Calculated properties

crystal  symmetry  case  method  remark  result  measured
(100) Au8InSn2 surface  C2/m  t_film = 7.4 Å  GGA-PBEsol  -  E_vac − EF 4.5 eV  -
BeTe (beryllium telluride)  R-3m  substitutional Bi impurity at the Te site, 1 out of 26  TM  -  calculated max. energy gap near EF 1.541 eV; calculated ε(lowest unoccupied) − ε(highest occupied) 0.000 eV  undoped BeTe (zinc blende, F-43m): band gap 2.8 eV (300 K, indirect, optical reflection)
KSrNb2O6  Cmmm  -  PBEsol+DMFT  -  maximum PM-phase persistent d-shell moment 0.126 μB; maximum short-time (τ = 0) d-shell moment 1.420 μB  -
rhombohedral BiFeO3  R3c  Ta substituting for Bi, 1 in 8  mBEEF  doubtful: it includes the strain energy of another functional's geometry  ΔE_sub -3.3 eV  -
Sr2Ca3LaTe6  C2/m  neutral La-on-Sr antisite defect, 36-atom supercell, referenced to the pure elements  GGA-PBEsol  -  E_f 0.5 eV  -
Sc4As3Se  Pm-3m  substitutional P impurity at the Se site, 1 out of 4  SG4  -  density of states within about 0.4 eV of the Fermi energy 0.238 states/eV per atom  -
(100) CuSnSbSe3 surface  P21/m  t_film = 8.1 Å  GGA-PBEsol  -  surface formation energy 0.3 J m-2  -
La6IrSn2  P-62m  -  HSE  doubtful: it includes the strain energy of another functional's geometry  ΔHf -0.7 eV atom⁻¹  -
Be2Sn2PAs3  C2  -  HSE  -  atomic volume 21 Å^3/atom  -
La3NiInS7  P63  substitutional Cl impurity at the S site (site 1 of 3), 1 out of 14  r2SCAN+rVV10  not the ground state  net spin magnetic moment per cell 3 μB  -
Ba8Mg  I4/mmm  -  OFR2  doubtful: it includes the strain energy of another functional's geometry  ΔHf 0.0 eV atom⁻¹  -
Ba4Ta2O9  P63/m  Ir substituting for Ta, 1 in 4  r2SCAN0  -  calculated ε(lowest unoccupied) − ε(highest occupied) 2.445 eV; net spin magnetic moment per cell 2 μB; maximum spin magnetic moment on a single atom 1.245 μB  -